DFT results

When PtHfSe2S2 [R-3m] is calculated with r²SCAN+D4, the mass density is 7.12 g/cm^3. We ran r2SCAN on Mg6RhGe2H6 [P-3m1, no. 164] and found that its mass density is 3.31 g/cm^3, its decomposition energy ΔE_d (compound minus competing phases) is 53 meV atom⁻¹, its energy of cohesion is 2.80 eV atom⁻¹ and its DOS at the Fermi level is 0.14 per eV per atom. We ran r2SCAN on Cu2Zn [Immm, no. 71] and found that its mass density is 8.81 g/cm^3, its decomposition energy ΔE_d (compound minus competing phases) is 8 meV atom⁻¹, its energy of cohesion is 3.17 eV atom⁻¹ and its DOS at the Fermi level is 0.27 per eV per atom. We ran r2SCAN on Ti3SiN2 [P-3m1, no. 164] and found that its mass density is 4.81 g/cm^3, its decomposition energy ΔE_d (compound minus competing phases) is 127 meV atom⁻¹, its energy of cohesion is 6.15 eV atom⁻¹ and its DOS at the Fermi level is 0.58 per eV per atom. When BaTl3 [Cmcm, no. 63] is calculated with r2SCAN, the mass density is 9.43 g/cm^3, the decomposition energy ΔE_d (compound minus competing phases) is 4 meV atom⁻¹, the energy of cohesion is 2.46 eV atom⁻¹ and the DOS at the Fermi level is 0.55 per eV per atom. We ran r2SCAN on Pd3InH [Pm-3m] and found that its mass density is 10.85 g/cm^3, its decomposition energy ΔE_d (compound minus competing phases) is -28 meV atom⁻¹ and its DOS at the Fermi level is 0.09 per eV per atom. We ran r²SCAN+rVV10 on KCuTe [P63/mmc, no. 194] and found that its mass density is 4.56 g/cm^3, its decomposition energy ΔE_d (compound minus competing phases) is 2 meV atom⁻¹ and its energy of cohesion is 3.21 eV atom⁻¹. When LiRh2Zn [Fm-3m] is calculated with r2SCAN, the mass density is 9.00 g/cm^3, the decomposition energy ΔE_d (compound minus competing phases) is 117 meV atom⁻¹, the energy of cohesion is 3.69 eV atom⁻¹ and the DOS at the Fermi level is 0.96 per eV per atom. When CuAlI4 [P-43m, no. 215] is calculated with r²SCAN+rVV10, the mass density is 4.68 g/cm^3, the decomposition energy ΔE_d (compound minus competing phases) is 219 meV atom⁻¹ and the energy of cohesion is 2.64 eV atom⁻¹. When La2NSeF [I-4m2, no. 119] is calculated with r2SCAN, the mass density is 6.16 g/cm^3, the decomposition energy ΔE_d (compound minus competing phases) is 70 meV atom⁻¹ and the energy of cohesion is 5.87 eV atom⁻¹. We ran r2SCAN on Na2PdCl4 [P4/m, no. 83] and found that its mass density is 2.87 g/cm^3 and its decomposition energy ΔE_d (compound minus competing phases) is 22 meV atom⁻¹. We ran optB86b-vdW on ilmenite-type TiSnO3 and found that its mass density is 4.62 g/cm^3 and its decomposition energy ΔE_d (compound minus competing phases) is 7 meV atom⁻¹. When Sr2UN3Br [P4/nmm, no. 129] is calculated with r2SCAN, the mass density is 6.39 g/cm^3, the decomposition energy ΔE_d (compound minus competing phases) is 77 meV atom⁻¹ and the energy of cohesion is 5.13 eV atom⁻¹. When FrHBr2 [C2/m, no. 12] is calculated with r2SCAN, the mass density is 4.67 g/cm^3 and the decomposition energy ΔE_d (compound minus competing phases) is -22 meV atom⁻¹. We ran r2SCAN on Pd5Ga3 [Cmmm, no. 65] and found that its mass density is 10.56 g/cm^3, its decomposition energy ΔE_d (compound minus competing phases) is 29 meV atom⁻¹, its energy of cohesion is 4.25 eV atom⁻¹ and its DOS at the Fermi level is 0.34 per eV per atom. We ran r²SCAN+rVV10 on RbSeCN [Cm, no. 8] and found that its mass density is 3.14 g/cm^3, its decomposition energy ΔE_d (compound minus competing phases) is 177 meV atom⁻¹ and its energy of cohesion is 4.40 eV atom⁻¹. When VCr2AlC2 [P63/mmc, no. 194] is calculated with r2SCAN, the mass density is 5.27 g/cm^3, the decomposition energy ΔE_d (compound minus competing phases) is -14 meV atom⁻¹, the energy of cohesion is 5.38 eV atom⁻¹ and the DOS at the Fermi level is 0.48 per eV per atom. When Sr(ClO2)2 [Cm, no. 8] is calculated with r2SCAN, the mass density is 3.24 g/cm^3 and the energy of cohesion is 3.09 eV atom⁻¹. As measured, Sr(ClO2)2 (phase not stated) has a density of 3.23 g/cm³ (298 K). When Zr4Al3 [P6/mmm, no. 191] is calculated with r2SCAN, the mass density is 5.36 g/cm^3, the energy of cohesion is 5.30 eV atom⁻¹ and the DOS at the Fermi level is 0.466 per eV per atom. As measured, it has a density of 5.3 g/cm³ (theoretical density). We ran r2SCAN on Sr10V6O25 [P-6] and found that its mass density is 4.02 g/cm^3, its decomposition energy ΔE_d (compound minus competing phases) is 13 meV atom⁻¹ and its energy of cohesion is 5.96 eV atom⁻¹. When Au2(SO4)3 [P-42c] is calculated with r²SCAN+rVV10, the mass density is 3.31 g/cm^3 and the energy of cohesion is 3.91 eV atom⁻¹. When rock-salt BaS is calculated with r²SCAN+rVV10, the mass density is 4.31 g/cm^3, the decomposition energy ΔE_d (compound minus competing phases) is -327 meV atom⁻¹ and the energy of cohesion is 5.10 eV atom⁻¹. In the lab, it shows a density of 4.25 g/cm³ (given as specific gravity) and a cohesive energy of 214.6 kcal/mol (rock salt). We ran r2SCAN on LiTiIn2 [P4/mmm, no. 123] and found that its mass density is 6.36 g/cm^3, its decomposition energy ΔE_d (compound minus competing phases) is 28 meV atom⁻¹, its energy of cohesion is 3.05 eV atom⁻¹ and its DOS at the Fermi level is 0.44 per eV per atom. When Ga4GeSiS2 [I-4, no. 82] is calculated with r2SCAN, the mass density is 4.23 g/cm^3, the decomposition energy ΔE_d (compound minus competing phases) is 31 meV atom⁻¹ and the energy of cohesion is 3.58 eV atom⁻¹. When La2Cd14Zn3 [R-3m] is calculated with r2SCAN, the mass density is 8.32 g/cm^3, the decomposition energy ΔE_d (compound minus competing phases) is 16 meV atom⁻¹, the energy of cohesion is 1.66 eV atom⁻¹ and the DOS at the Fermi level is 0.26 per eV per atom. We ran r²SCAN+rVV10 on Sr3Ag4I [R-3m, no. 166] and found that its mass density is 5.65 g/cm^3, its decomposition energy ΔE_d (compound minus competing phases) is 20 meV atom⁻¹, its energy of cohesion is 3.05 eV atom⁻¹ and its DOS at the Fermi level is 0.46 per eV per atom. When β-Zn2P2O7 [C2/m] is calculated with r2SCAN, the mass density is 4.28 g/cm^3, the decomposition energy ΔE_d (compound minus competing phases) is 7 meV atom⁻¹ and the energy of cohesion is 4.87 eV atom⁻¹. When Zn2P2O7 (α, C2/c) is measured, the density is 4.13 g/cm³ (single crystal, X-ray density, X-ray diffraction). When RhBO3 [R-3c, no. 167] is calculated with r2SCAN, the mass density is 5.96 g/cm^3, the decomposition energy ΔE_d (compound minus competing phases) is -39 meV atom⁻¹ and the energy of cohesion is 5.79 eV atom⁻¹. When LiMgF3 [Pna21, no. 33] is calculated with r2SCAN, the mass density is 3.01 g/cm^3 and the energy of cohesion is 4.72 eV atom⁻¹. When KH2PO4 [I4cm] is calculated with r²SCAN+rVV10, the mass density is 2.26 g/cm^3 and the energy of cohesion is 4.52 eV atom⁻¹. When KH2PO4 (tetragonal, I-42d) is measured, the density is 2.338 g/cm³ (single crystal). When PtAuAl4 [R-3m, no. 166] is calculated with r2SCAN, the mass density is 7.84 g/cm^3, the energy of cohesion is 4.64 eV atom⁻¹ and the DOS at the Fermi level is 0.34 per eV per atom. When Zn5Se4I2 [P-4m2, no. 115] is calculated with optB86b-vdW, the mass density is 5.12 g/cm^3 and the decomposition energy ΔE_d (compound minus competing phases) is 3 meV atom⁻¹.